Simulation summary

crystal; case; functional; remark; EB(Pd 3d5/2) (EF = 0, calibrated to one experimental line) [eV]; Pd 3d5/2 chemical shift referenced to the substrate's own Pd 3d5/2 line [eV]; Pd 3d5/2 XPS shift due to initial-state effects, measured from the substrate's own peak [eV]; Pd 3d5/2 XPS shift due to final-state effects, measured from the substrate's own peak [eV]
bare Pd(111); "surface Pd atom (bonded to 9 Pd, and to W of the adsorbate; 0.1 Å above the adsorbate-free surface's top heavy atom; one of 3 alike) beside the adsorbed product of the step WF6 → WF5* + F*, coverage 0.95 per nm²"; r2SCAN ΔSCF on r2SCAN+rVV10 geometries; "its lab check passed, but had no case like this; the product may have lower forms"; 335.40; 0.32; -0.03; 0.35